- Ca₂AuP (Fm-3m, cubic): r2SCAN meta-GGA ρ 5.637 g/cm3, average nearest-neighbor distance ⟨d_NN⟩ 3.089 Å, cell parameter a 7.134 Å, mean distance between the phosphorus site and the 8 closest atoms 3.089 Å
- Ca3CoC4 (C2/m), +1% biaxial strain in the (100) plane, other dimensions held: HSE06 hybrid DFT D(E) averaged from about 0.2 eV below to about 0.2 eV above E_F 0.210 states/eV per atom
- TiIr₂Ga (P4/mmm, tetragonal): BEEF-vdW D(E) averaged from about 0.2 eV below to about 0.2 eV above E_F 0.540 states/eV per atom, Fermi velocity averaged over the Fermi surface 5.163 10⁵ m/s
- LaZnCd (P6₃/mmc, hexagonal): HISS calculated E_g 0.00 eV
- BaTiAsPS₈ (P3, trigonal): HSE06 hybrid DFT mixing energy relative to BaTiP₂S₈ and BaTiAs₂S₈ in the P-3 structure 1.302 meV per atom, hole effective mass (harmonic mean over directions) 1.046 m_e
- NaLiH₄O₂BrI (Pm, monoclinic): MACE-MPA-0 (machine-learned potential) (remark: doubtful: the cell and its end members may not have kept one structure) mixing energy relative to Li₂H₄O₂BrI and Na₂H₄O₂BrI in the Pmm2 structure 0.956 meV per atom
- MgZn₄Se₄Te (Cm, monoclinic): DFT (PBEsol) (remark: without LO-TO splitting) ω_max(Γ) 289 cm⁻¹
- MgHg₂S₃ (Cc, monoclinic): HSE06 hybrid DFT V/N 24.8 Å³/atom
- TiCoNiAl (F-43m, cubic): DFT (PBEsol) net magnetization 0.04 μ_B/atom
- Cs₄RbCuO₂Se (P4/mmm, tetragonal): DFT (PBEsol) CBM effective mass 0.46 m_e
- CsNaI₂ (P4/nmm, tetragonal): r2SCAN+D4 V/N 47.2 Å³/atom
- KHI2 (R-3m): r2SCAN meta-GGA hole effective mass (harmonic mean over directions) 1.043 m_e